germanium monovacancy near the interface of GeO₂ with the (001) face of germanium, mixed Ge/O coordination (1 Ge, 3 O), 0.1 Å inside a-GeO₂ from interface 2 by HISS (remark: one site in one model; shallow levels aren't counted; includes a wider rearrangement of the stack) => Fermi-level-independent charge state within the band gap of Ge 0.00 e